First-principles data

Compound  Symmetry  Functional  Remark  Formation energy [eV/atom]
hexagonal Ti6CoGa2  P-62m  DFT-PBEsol  -  -0.40
rhombohedral ordered AlSb0.5As0.5  R-3m  DFT (LDA)  doubtful: it includes the strain energy of another functional's geometry  -0.05
tetragonal ScRuAl5  P4/mmm  rMS-RPBEl  -  -0.50
orthorhombic Hg2MgO3  Cmc2_1  rMS-RPBEl  -  -0.84